Simulation summary

Hg6Si2O7, 2D sheet, +2.4% uniaxial strain along a shortest lattice vector; LDA; ionization energy: 4.99 eV
AgSb2Au in No. 65, at 3 GPa; r²SCAN+D3(BJ); density of states within about 0.2 eV of the Fermi level: 0.360 states/eV per atom; mean Fermi velocity: 12.98 10⁵ m/s